Simulation summary

When the recoil ejection of OH from the surface of α-cristobalite SiO₂(101) (4.9 F/nm²) with 0.6 HF/nm² added (surface-normal impulse toward the vacuum on all of OH, linked to the slab by 1 O–Si bond, its O located 0.61 Å below the uppermost atom, 1.63 nm² cell at 0 K) is calculated with r2SCAN molecular dynamics (remark: not checked against measurements), the estimated residual outward kinetic energy of OH after escape, for a recoil energy of 8.219 eV is 0.24 eV and the estimated residual outward kinetic energy of OH after escape, for a recoil energy of 8.671 eV is 0.88 eV.